At the DFT (r2SCAN) level, GaN shows an electronic permittivity by r2SCAN of 5.45. As measured, GaN (P63mc) has an electronic permittivity of 5.4 (wurtzite).
At the DFT (r2SCAN) level, CsSbAs in C2/m shows an electronic permittivity by r2SCAN of 7.61.
At the DFT (r2SCAN) level, monoclinic RbKSi6As6 in Cm shows an electronic permittivity by r2SCAN of 7.32.
At the DFT (r2SCAN) level, orthorhombic TiTeSe2O8 in Ibca shows an electronic permittivity by r2SCAN of 5.06.
According to DFT (r2SCAN), monoclinic Rb2BiSbF8 in P2_1 has an electronic permittivity by r2SCAN of 2.56.
According to DFT (r2SCAN), orthorhombic Ti2SnO6 in Pbcn has an electronic permittivity by r2SCAN of 5.72.
At the DFT (r2SCAN) level, orthorhombic SrMg(TeO3)2 in Pnma shows an electronic permittivity by r2SCAN of 3.20.
At the DFT (r2SCAN) level, monoclinic Ta(AsO3)(TeO3) in P2_1 shows an electronic permittivity by r2SCAN of 4.41.
According to DFT (r2SCAN), Suzuki-type Na6MgBr8 has an electronic permittivity by r2SCAN of 2.71.
At the DFT (r2SCAN) level, hexagonal WMoTe2Se2 in P-6m2 shows an electronic permittivity by r2SCAN of 14.39.
At the DFT (r2SCAN) level, cubic Mg4B6O13 in I-43m shows an electronic permittivity by r2SCAN of 2.71.
At the DFT (r2SCAN) level, orthorhombic Cs2Te3 in Cmc2_1 shows an electronic permittivity by r2SCAN of 6.45.